First-principles data

When Pr2HfS5 (Pnma) is calculated with r2SCAN (remark: 4f moments left out), the net magnetic moment is 0.00 μB/atom.
We ran the study of adsorption in HSE06+D4 (starting from r2SCAN's structures) on the (110) facet of Bi12SiO20 (bismuth silicon oxide) (I23) (slab: large) and found that its adsorption energy of OH by HSE06+D4 is 1.51 eV.